{"formula": "wurtzite aluminium nitride", "sg": "#186", "case": "nitrogen–hafnium complex (Nᵢ–Hf_Al), charge +1, spin 1/2, about C1 symmetry, nucleus: Al with 4 N at 1.80 to 1.86 Å, 1.8 Å from the atom with the most spin", "xc": "PBEsol on HSE06 geometries", "remark": "the isotropic part lacks core polarization", "²⁷Al isotropic hyperfine coupling constant [MHz]": -1.24, "²⁷Al anisotropic hyperfine constant b (A∥ = a + 2b) [MHz]": 1.96}
{"formula": "gaseous MgCp(NHtBu)", "case": "name: (tert-butylamido)(cyclopentadienyl)magnesium", "xc": "ωB97M-V//ωB97X-D3(BJ)", "nitrogen 2p content of the orbital vacated by vertical electron removal [%]": 83, "carbon 2p content of the orbital vacated by vertical electron removal [%]": 10, "r_rms (ionized orbital, vertical ionization) [Å]": 1.5}
{"formula": "additional O atom in a-Ru₅₀Zr₅₀", "case": "in one cell, at the highest saddle of the easiest endless path, with nearby atoms Zr 2.07, Zr 2.10, Ru 2.11, Ru 2.13 Å away", "xc": "r2SCAN meta-GGA", "remark": "a learned potential made the glass", "O net atomic charge (Bader partitioning) [e]": -1.26, "estimated oxygen partial volume v_O [Å³]": 8.2, "largest shift in a host atom's position (one ruthenium atom) [Å]": 0.28}
{"formula": "α-aluminum(III) oxide", "sg": "#167", "case": "oxygen–yttrium complex (Oᵢ–Y_Al), charge +1, C1 symmetry, atom: the defect's O, with 1 O, 1 Al and 1 Y as neighbours", "xc": "r2SCAN meta-GGA", "maximum eigenvalue of the atom's 3×3 on-site Hessian block (all other atoms frozen) [eV/Å²]": 40.5, "on-site IFC (intermediate axis, other atoms fixed) [eV/Å²]": 19.9, "on-site force constant along the softest direction (all other atoms fixed) [eV/Å²]": 7.86}
{"formula": "amorphous mixed oxide of indium, gallium and zinc in the atomic proportions 4:1:1", "case": "O atom (neighbours Zn at 1.90 Å (which has 4 O), Zn at 1.94 Å (4 O), In at 2.07 Å (5 O)), defect-free, quenched sample 6, 1 eV broadening, energy scale calibrated to ZnO's measured peak", "xc": "LAK with a full core hole on r²SCAN geometries", "remark": "not checked against measurements; a learned potential made the glass", "oxygen K-edge photoabsorption cross section at peak 1 of 3 [Mb]": 0.86, "cross section at the 2nd of 3 maxima in the O K-edge NEXAFS [Mb]": 0.84, "O K-edge XANES intensity at the top of peak 3 of 3 (as a cross section) [Mb]": 0.46}
{"formula": "gas-phase silylation reaction SiF₄ + Si₂Cl₆ → SiCl₃SiF₃ + SiCl₃F", "xc": "transition-state theory with Eckart tunneling on ωB97M-V//ωB97X-D3(BJ)", "remark": "not checked against measurements", "log10 of the fraction of collisions leading to reaction at 100 °C (high-pressure limit)": -46.0, "log10 of the fraction of collisions leading to reaction at 200 °C (high-pressure limit)": -37.4, "log10 of the fraction of collisions leading to reaction at 300 °C (high-pressure limit)": -31.7, "log10 of the fraction of collisions leading to reaction at 400 °C (high-pressure limit)": -27.7}
{"formula": "SiH₃SiH₂ on Rh(211) with 1.7 hfac nm⁻² preadsorbed", "case": "1.78 nm² cell, hfac: hexafluoroacetylacetonate", "xc": "rev-vdW-DF2", "remark": "the layer rearranges into a higher form than its reference, and a lower one may exist; an adsorbate has partly split; an adsorbed state may be short-lived; the layer has a lower arrangement that the search missed; the search may have missed a lower arrangement of the layer", "smallest bond length between Si of the adsorbate and Rh of the surface [Å]": 2.29, "smallest bond length between H of the adsorbate and Rh of the surface [Å]": 1.64, "longest Si-H bond length in the adsorbate [Å]": 1.87, "Si-Si bond length of the adsorbed species [Å]": 2.88}
{"formula": "initially bare Si0.5Ge0.5(100), with buckled dimers (p(2×2)), after adsorbing 8.2 Cl per nm²", "case": "1.23 nm² cell", "xc": "HSE06//r²SCAN+rVV10", "remark": "a rebuilt layer, which a real surface needn't reach; one random arrangement of the alloy; r2SCAN+rVV10 missed its lab check on level shifts", "E_HOMO of the slab's top half (vs. vacuum level) [eV]": -5.92, "conduction band minimum of the slab's upper half relative to vacuum [eV]": -4.55}
{"formula": "amorphous mixed oxide of indium, gallium and zinc in the atomic proportions 1:2:1", "case": "O atom (bonded to 2 In and 2 Ga; 3.53 Å from the defect) at an O vacancy (charge 0; the missing O was bonded to 1 In and 3 Ga; nearest metals Ga at 1.4 Å, In at 2.0 Å, Ga at 2.3 Å, Ga at 2.6 Å and Ga at 3.5 Å)", "xc": "HSE06 on r²SCAN geometries", "remark": "such values missed their lab check; a learned potential made the glass; the sign means little, as η is near 1", "nuclear quadrupole coupling constant C_Q of ¹⁷O [MHz]": -1.95}
{"formula": "amorphous mixed oxide of indium, gallium and zinc in the atomic proportions 2:1:2", "case": "O atom (neighbours Zn at 2.01 Å (which has 4 O), In at 2.10 Å (4 O), In at 2.23 Å (5 O), In at 2.28 Å (6 O)), defect-free, quenched sample 6", "xc": "LAK ΔSCF on r²SCAN geometries", "remark": "not checked against measurements; a learned potential made the glass", "O 1s XPS binding energy shift vs. the mean over O atoms in the defect-free film [eV]": 0.23}
{"formula": "amorphous mixed oxide of indium, gallium and zinc in the atomic proportions 2:3:1", "case": "O atom (bonded to 4 In; to 3 In and 1 Ga without the defect; 2.98 Å from the defect) at an O vacancy with one H 6.0 Å away (charge -1; as H on metal; the missing O was bonded to 1 In and 2 Ga; the metals nearest to the vacant site are In at 2.0 Å, Zn at 2.3 Å, Ga at 2.5 Å, Ga at 3.0 Å and In at 3.1 Å)", "xc": "r2SCAN meta-GGA", "remark": "not checked against measurements; a learned potential made the glass; it may ionize in a larger cell; metals trap two of the electrons, and in HSE06 such forms are almost never as stable as charge +1; without the cell's charged background, about 0.2 eV higher per unit of positive charge; with the core hole its sign may differ", "O 1s BE shift (initial state only) vs. mean O BE of the defect-free film [eV]": -0.54, "initial-state ΔBE(O 1s) vs. the same atom without the defect [eV]": -0.28}
{"formula": "amorphous In-Zn oxide (In:Zn = 1:2)", "case": "O atom (of a hydroxyl; neighbours Zn at 1.95 Å (which has 4 O), Zn at 1.97 Å (4 O), Zn at 2.03 Å (4 O); H at 1.028 Å; 1.03 Å from the defect) at interstitial H (charge +1; as a hydroxyl; nearest metals Zn at 2.3 Å, Zn at 2.4 Å, Zn at 2.6 Å, Zn at 2.6 Å and Zn at 2.6 Å)", "xc": "r²SCAN ΔSCF", "remark": "a learned potential made the glass; without the cell's charged background, about 0.2 eV higher per unit of positive charge", "O 1s XPS binding energy shift vs. the mean over O atoms in the defect-free film [eV]": 1.76}
{"formula": "interstitial gallium near the interface between amorphous Al₂O₃ and the underlying amorphous InGa₃Zn₂O₈", "case": "1.3 Å into the amorphous InGa3Zn2O8 from interface 1, bonded to 4 O at charge +3, bonded to 1 Ga + 3 O at charge +1", "xc": "TASK", "remark": "one site in one model; a metastable level in HSE06; includes a wider rearrangement of the stack; the defect moves or rebonds away from this site; not converged with the cell's size; an unsure charge correction; the same calculation in HSE06 missed its lab check", "(+2/+1) charge transition level above the a-InGa₃Zn₂O₈ VBM [eV]": 1.45}
{"formula": "BN", "sg": "F-43m", "case": "Cr on B's site, net spin 2 μB at charge +1 and 3 μB at charge 0", "xc": "HISS", "remark": "such values missed their lab check", "vertical transition energy for radiative electron capture, initial charge state +1 [eV]": 2.99, "vertical electron photoionization energy of the defect in charge state 0 [eV]": 4.42, "vertical emission energy for radiative hole capture at charge state 0 [eV]": 2.24, "vertical photoionization energy for hole emission from charge state +1 [eV]": 3.66}
{"formula": "4H-carborundum", "case": "carbon-site scandium, 4H polytype, hexagonal (h) C site, charge +3, 2 unpaired electrons, Sc relaxed off the site, like an interstitial beside a vacancy, no free-carrier scattering, averaged over directions", "xc": "PBEsol (partly with r²SCAN force constants) + T-matrix and Boltzmann transport", "remark": "the same calculation in r2SCAN missed its lab check on dopants that give free carriers; the defect's scattering is probably a little low; leaves out scattering by the defect's spin or reorientation; from a small supercell, whose images affect the defect strongly", "lattice heat conductivity for 1 × 10¹⁷ defects per cubic centimetre at 300 K [W m-1 K-1]": 420, "κ_lat(300 K) at a defect concentration of 1×10¹⁸ cm⁻³ [W m-1 K-1]": 386, "phonon thermal conductivity at 300 K and a defect density of 1 × 10¹⁹ cm⁻³ [W m-1 K-1]": 275, "300 K lattice thermal conductivity at a defect density of 1E20 cm-3 [W m-1 K-1]": 130}
{"formula": "the gas-phase abstraction MoBr4 + SiCl3 → MoBr3 + SiBrCl3", "xc": "transition-state theory with Eckart tunneling on PBE0-D3(BJ)//ωB97X-D3(BJ)", "remark": "not checked against measurements; overstated, as the saddle lies below the reactants", "log10 of the high-pressure-limit rate constant (cm³ molecule⁻¹ s⁻¹) at 100 °C": -12.8, "log10 of the high-pressure-limit rate constant (cm³ molecule⁻¹ s⁻¹) at 200 °C": -13.4, "log10 of the high-pressure-limit rate constant (cm³ molecule⁻¹ s⁻¹) at 300 °C": -13.8, "log10 of the high-pressure-limit rate constant (cm³ molecule⁻¹ s⁻¹) at 400 °C": -14.0}
{"formula": "wurtzite zinc monoxide", "case": "nitrogen–silver complex (N_O–Ag_Zn), charge 0, spin 1, about C1 symmetry, nucleus: O with 3 Zn at 1.94 to 1.95 Å and 1 Ag at 2.23 Å, 3.46 Å from the atom with the most spin", "xc": "HSE06 hybrid DFT", "remark": "the ground state is unsure", "isotropic hyperfine parameter a for ¹⁷O [MHz]": -7.40, "A_dip(¹⁷O) (A∥ = A_iso + 2A_dip) [MHz]": -4.69, "¹⁷O quadrupolar coupling constant CQ [MHz]": 0.88, "quadrupole asymmetry parameter": 0.43, "Voronoi spin population of the atom [electrons]": 0.063, "local s-channel spin population (PAW-sphere projection) [electrons]": 0.002}
{"formula": "AlSb (aluminium antimonide)", "sg": "#216", "case": "O_Sb at the Al core of the 30° Shockley partial dislocation, Burgers vector 1/6⟨112⟩, line along ⟨110⟩, glide plane (111), core structure: glide set, with its core atoms paired along the line, one defect per 17.5 Å of line", "xc": "r2SCAN meta-GGA", "remark": "this method missed its lab check in Si; includes the potential of a charged line, which depends on the cell", "binding energy to the dislocation (positive = attractive) at a Fermi level 0.14 eV above the VBM [eV]": 1.28, "binding energy to the dislocation (positive = attractive) at a Fermi level 1 eV above the VBM [eV]": 0.92}
{"formula": "O adlayer on the mixed Si/Ti-terminated Ti₅Si₃(0001) surface", "case": "1.44 nm² cell", "xc": "rev-vdW-DF2", "remark": "the surface itself rearranges; lies above a mixture of thinner and denser layers in rev-vdW-DF2", "work function at an adsorbate density of 14.6 nm⁻² [eV]": 5.33, "layer-averaged Bader charge of the adsorbates at a surface density of 14.6 nm⁻² [e]": -1.40}
{"formula": "cubic yttrium sesquioxide", "case": "yttrium-site vanadium, charge -1, spin 3/2, on the Y site with 6 O at a mean 2.28 Å, about S6 symmetry, nucleus: V with 6 O at 2.27 Å, part of the defect and with the most spin", "xc": "HSE06 hybrid DFT", "remark": "transition-metal guests' couplings missed their lab check; the orbital term is left out, and may be large", "A(⁵¹V) principal value (smallest in magnitude) [MHz]": -115, "principal ⁵¹V hyperfine coupling constant of intermediate magnitude [MHz]": -135, "strongest principal component of the vanadium-51 hyperfine coupling [MHz]": -135, "core-polarization contribution to the isotropic ⁵¹V hyperfine coupling constant [MHz]": -230}
{"formula": "alpha-quartz silicon(IV) oxide", "case": "interstitial iridium atom, charge 0, spin 1/2, about C1 symmetry, nucleus: O with 2 Si at 1.61 to 1.63 Å, 2.91 Å from the atom with the most spin", "xc": "HSE06 hybrid DFT", "smallest-magnitude principal value of the ¹⁷O hyperfine tensor [MHz]": -5.22, "oxygen-17 hyperfine interaction tensor eigenvalue with the middle absolute value [MHz]": -5.28, "largest-magnitude principal value of the ¹⁷O hyperfine tensor [MHz]": -12.4, "core correction A1c to the ¹⁷O Fermi-contact hyperfine coupling [MHz]": 1.57}
{"formula": "a Si vacancy near the interface of HfO2/SiO2 on Si(110)", "case": "4.4 Å into the Si from interface 4, the lower (110) face of Si against SiO2, at a site bonded to 4 Si", "xc": "HISS", "remark": "one site in one model; a nearby site is lower; a lower state of another sort isn't counted; a broken-symmetry spin state; the same calculation in HSE06 missed its lab check", "effective correlation energy U (negative for negative-U behavior), charge state +1 [eV]": 0.52, "effective correlation energy U (negative for negative-U behavior), charge state 0 [eV]": 0.88, "effective correlation energy U (negative for negative-U behavior), charge state -1 [eV]": 0.43}
{"formula": "Si(100)-(2×1), with one H on each dimer atom, then modified (H replaced by Cl: 1.7 per nm²)", "case": "recoil ejection of SiCl from the surface, kick along the outward normal to the group SiCl as a whole, which has 3 Si-Si bonds to the surface and whose Si lies 1.95 Å below the highest atom, 1.18 nm² cell at 0 K, one trajectory after a recoil of 10.16 eV", "xc": "r²SCAN molecular dynamics", "Δz(SiCl, t = 115.71 fs) [Å]": 3.53, "Δz(SiCl, t = 150.91 fs) [Å]": 4.01}
{"formula": "ZrO₂(1̄11) (monoclinic, hydroxylated, bridging OH at 4.5 nm⁻²)", "case": "O atom (in C9H17N2O3Zr; bonded to 2 O) of the adsorbed product of the step O-Zr(C5H5)(NMe2)2* + O3 → O-Zr(C5H5)(NMe2)(NMeCH2-OOOH)* (earlier: ZrCp(NMe2)3 binds at O-H and loses NMe2 as HNMe2), coverage 0.75 per nm²", "xc": "r²SCAN on r²SCAN+rVV10 geometries", "remark": "the product may have lower forms; less sure, as electrons probably drifted into a level that the hole pulls down", "O Bader charge (core-hole state, incl. hole charge) [e]": -0.01, "adsorbate's uptake of Bader electrons in response to core ionisation (overstates the charge transfer)": 0.30}